Compound & Symmetry & Case & Method & Result \\
\hline
Ta-Cr compound TaCr₂ & #227 & biaxial ε_∥ = +0.75%, (111) plane & HSE06 hybrid DFT & density of states N(E) averaged over approximately E_F ± 0.2 eV 0.530 states/eV per atom; energy difference ΔE with respect to the unstrained lattice 1.822 meV per atom; average in-plane stress (tensile positive) 2.952 GPa \\
Ni-Li compound NiLi₇ & #225 & lattice fixed to that of NiAg₇ & r2SCAN meta-GGA & density of states N(E) averaged over approximately E_F ± 0.2 eV 0.399 states/eV per atom; maximum local spin moment 0.134 μB \\
Sr2CuSi & R3m & - & HISS & density of states N(E) averaged over approximately E_F ± 0.2 eV 0.506 states/eV per atom \\
Nb-Au compound Nb₄Au & #87 & - & r2SCAN+SOC & density of states N(E) averaged over approximately E_F ± 0.2 eV 0.903 states/eV per atom \\
MoP₂ (molybdenum phosphide) & #12 & - & HSE06 hybrid DFT & density of states N(E) averaged over approximately E_F ± 0.2 eV 0.122 states/eV per atom; Hill shear modulus 137.0 GPa; Hill-averaged Young's modulus 335.8 GPa; Poisson's ratio (Hill) 0.226; longitudinal sound velocity v_l (polycrystalline) 7.948 km/s; polycrystalline shear wave velocity 4.731 km/s \\
Ca2PtAuN & P4/mmm & - & DFT (PBEsol) & density of states N(E) averaged over approximately E_F ± 0.2 eV 0.413 states/eV per atom; Hill shear modulus 44.15 GPa; Hill-averaged Young's modulus 113.3 GPa; second-order elastic constant C11 129.3 GPa; second-order elastic constant C12 25.88 GPa; second-order elastic constant C13 61.64 GPa \\
PtAg2 & I4/mmm & - & AM05 & density of states N(E) averaged over approximately E_F ± 0.2 eV 0.419 states/eV per atom; average electron speed at the Fermi level 8.111 10⁵ m/s \\
Ba-Cd-Ag compound Ba₂Cd₃Ag & #166 & - & HSE03+SOC & density of states N(E) averaged over approximately E_F ± 0.2 eV 0.789 states/eV per atom \\
ZrSi2-type HfGe₂ & - & - & DFT-LDA & density of states N(E) averaged over approximately E_F ± 0.2 eV 0.267 states/eV per atom \\
Ta-Au compound Ta₅Au & #12 & - & MS1 & density of states N(E) averaged over approximately E_F ± 0.2 eV 0.771 states/eV per atom \\
Mg-Dy-Co compound MgDy₂Co₂ & #71 & at 1.5 GPa & DFT (PBEsol) & density of states N(E) averaged over approximately E_F ± 0.2 eV 2.962 states/eV per atom; spin polarisation in the vicinity of the Fermi level -79.06 %; maximum local spin moment 4.753 μB \\
Mg-Au-Cu compound Mg₂AuCu₃ & #166 & - & LAK & density of states N(E) averaged over approximately E_F ± 0.2 eV 0.408 states/eV per atom \\
Sc-Ti-Ga compound Sc₂TiGa & #123 & lattice fixed to that of Sc₂HfGa & r2SCAN+SOC & density of states N(E) averaged over approximately E_F ± 0.2 eV 0.982 states/eV per atom; average electron speed at the Fermi level 2.845 10⁵ m/s \\
ScTiO (scandium titanium oxide) & #129 & - & DFT-LDA & density of states N(E) averaged over approximately E_F ± 0.2 eV 0.778 states/eV per atom \\
OsTlOCl₄ & #12 & biaxial ε_∥ = +3%, (100) plane & SCAN+rVV10 & density of states N(E) averaged over approximately E_F ± 0.2 eV 0.523 states/eV per atom \\
FeCuN (iron copper nitride) & #129 & at 12 GPa & HSE06 hybrid DFT & density of states N(E) averaged over approximately E_F ± 0.2 eV 0.256 states/eV per atom; spin polarisation in the vicinity of the Fermi level -17.59 %; maximum local spin moment 3.699 μB \\